Computed values

When Ca4TeSeF4 (Cmmm, orthorhombic) (+1% biaxial strain in the (001) plane) is calculated with DFT (r2SCAN) (remark: without LO-TO splitting), the ω_max(Γ) is 375 cm-1.
When CdZnTe2 (R3m, rhombohedral) is calculated with evGW0@PBEsol, the calculated smallest direct gap is 1.658 eV.
When NbW4Mo (P-1, triclinic) is calculated with BEEF-vdW, the volume is 16.4 Å³/atom.
When Mg2TeSe (P4/mmm) is calculated with DFT (LDA) (remark: doubtful: it includes the strain energy of another functional's geometry), the mixing energy relative to MgSe and MgTe in the Fm-3m structure is 54.53 meV/atom.
We ran r2SCAN+SOC on VMo (Imma, orthorhombic) (on the lattice of NbMo) and found that its mean density of states in a window of roughly ±0.2 eV centred on EF is 0.919 states/eV per atom and its Fermi-surface average of vF is 3.858 10⁵ m/s.
We ran DFT (r2SCAN) on Na3In2GaO6 (P-31m, trigonal) (+1% uniaxial strain along [0001]) and found that its mean transverse normal strain is -0.050 %.
When MgLaCuP2 (P3m1, trigonal) is calculated with DFT (r2SCAN), the wavenumber of the lowest-lying optical phonon at the Brillouin zone centre (negative if imaginary) is 95.89 cm-1, the lattice thermal conductivity (κxx + κyy + κzz)/3 at 300 K is 2.135 W/m·K, the basal-plane (⊥ c) lattice thermal conductivity at T = 300 K is 2.543 W/m·K, the lattice thermal conductivity in the c direction at 300 K is 1.321 W/m·K and the average κL at 300 K (isotopically pure) is 2.157 W/m·K.
When HfPt2Ag (I4/mmm, tetragonal) is calculated with hybrid DFT (HSE06), the volume is 16.6 Å³/atom.